{"compound": "FeVB", "space_group": "P-62m, #189", "system": "(0001) slab, Fe3B2 termination above V3B and, on the other side, V3B termination above Fe3B2", "method": "r2SCAN", "avg. surface energy γs [J m⁻²]": 3.42, "directionally averaged mean tensile surface stress f [N/m]": 1.7}
{"compound": "beta-Sr2SiO4", "space_group": "P21/c", "method": "r2SCAN", "computed minimum vertical gap between the valence and conduction bands [eV]": 5.43}
{"compound": "litharge (PbO)", "system": "lead self-interstitial (Pb_i), in the growth that favours it most", "method": "r2SCAN+rVV10 with HSE06 band edges", "remark": "further charges may be stable", "formation energy (charge +2, Fermi level at VBM) [eV]": 1.39, "formation energy (charge +1, Fermi level at VBM) [eV]": 2.74, "formation energy (charge 0, Fermi level at VBM) [eV]": 4.08, "formation energy (charge -1, Fermi level at VBM) [eV]": 5.81, "formation energy (charge -2, Fermi level at VBM) [eV]": 7.68}
{"compound": "C", "system": "Co_i diffusion, diamond-cubic, q = 0, unpaired electrons: 1", "method": "HSE06", "barrier to long-range migration in 3D [eV]": 0.51}
{"compound": "Ca2NbN3", "space_group": "C2/c", "system": "neutral Nb vacancy, Nb-rich", "method": "r2SCAN", "ΔEf [eV]": 8.69}
{"compound": "VGa2O4", "space_group": "Imma, #74", "system": "(1 0 1) slab, half a plane of V termination above Ga", "method": "r2SCAN", "isotropic surface stress f (tensile positive) [N/m]": 2.4}
{"compound": "Cd7MgO8", "space_group": "P3m1, #156", "system": "lithium dopant on a cadmium site (Li_Cd), site 1b at 1/3 2/3 0.49, in the growth that favours it most", "method": "r2SCAN with HSE06 band edges", "formation energy (charge +1, Fermi level at VBM) [eV]": 1.49, "formation energy (charge 0, Fermi level at VBM) [eV]": 1.60, "formation energy (charge -1, Fermi level at VBM) [eV]": 2.04}
{"compound": "NdCsTe2", "space_group": "R-3m, #166", "system": "(10-14) slab, Te termination above CsNd, from the bulk band edges", "method": "HSE06", "remark": "4f levels left out", "valence band maximum below the vacuum level [eV]": 4.71}
{"compound": "Sr2ZrTe4", "space_group": "Pbam", "system": "(201) surface, ending in Sr over Te, from the bulk band edges", "method": "HSE06", "electron affinity (EA) [eV]": 3.45}
{"compound": "Zr3O", "space_group": "P6_322, #182", "system": "(0001) slab, half a plane of O termination above 3 Zr", "method": "r2SCAN", "surface formation energy [J m⁻²]": 1.85}
{"compound": "antifluorite Mg2Si", "system": "gadolinium dopant on a magnesium site (Gd_Mg)", "method": "HSE06", "remark": "further charges may be stable; 4f levels left out", "(0/+) defect level above the top of the valence band [eV]": 0.56, "donor ionization energy (0/+) [eV]": 0.00}
{"compound": "Sr4Te3Se", "space_group": "P2/c, #13", "system": "(0 1 0) slab, Sr2TeSe termination above Sr2Te2", "method": "r2SCAN+rVV10", "outward relaxation of surface Te atoms relative to the slab center [Å]": 0.21, "outward relaxation of surface Se atoms relative to the slab center [Å]": -0.17, "outward relaxation of surface Sr atoms relative to the slab center [Å]": -0.20}
{"compound": "(Cu0.875Au0.125)2O", "space_group": "Pn-3m, #224", "system": "configurationally random alloy", "method": "r2SCAN", "ΔE_mix [meV atom⁻¹]": -4.6, "interaction parameter Ω [eV per shared site]": -0.063, "ρ [g cm⁻³]": 7.33, "volume in excess of the Vegard's law prediction [%]": 0.1}
{"compound": "MgMo3S4", "space_group": "P-1", "method": "r2SCAN", "minimum Mo–S interatomic distance [Å]": 2.40, "minimum Mg–S interatomic distance [Å]": 2.44}
{"compound": "periclase (MgO)", "system": "(2 1 0) slab, MgO termination above MgO", "method": "r2SCAN", "surface formation energy [J m⁻²]": 1.84, "experimental value": "MgO (Fm-3m): mean surface energy = 1.04 J/m² (total surface energy, extrapolated to 0 K, heat of solution)"}
{"compound": "NiAgSbS3", "space_group": "P2_12_12_1, #19", "system": "fluorine dopant on a sulfur site (F_S), site 4a at 0.16 0.12 0.91, in the growth that favours it most", "method": "r2SCAN with HSE06 band edges", "formation energy (charge +1, Fermi level at VBM) [eV]": 0.23, "formation energy (charge -1, Fermi level at VBM) [eV]": 2.23}